{"compound": "bare Ru(0001) vs. methylated a-SiO2 as a SiOCH model (2.8 nm⁻² Si-CH3, 1.4 nm⁻² OH)", "system": "initial uptake of (2,4-dimethylpentadienyl)(ethylcyclopentadienyl)ruthenium after the inhibitor trimethoxy(propyl)silane (100 Pa; a full layer wherever it stays), precursor at 10 Pa", "method": "transition-state theory on rev-vdW-DF2//r2SCAN+rVV10 (no better than guessing on published processes)", "remark": "this method missed its lab check on sticking probabilities; first steps on ideal surfaces, not a film's selectivity; one patch of a glass that a learned potential made; the slab may have a lower form; this approach missed its lab check on selectivity; uptake on Ru(0001) may be too high; uptake on SiOCH may be too low", "log10 of the Ru(0001)/SiOCH uptake rate ratio at 250 °C": -6.0, "log10 of the Ru(0001)/SiOCH uptake rate ratio at 350 °C": -5.2}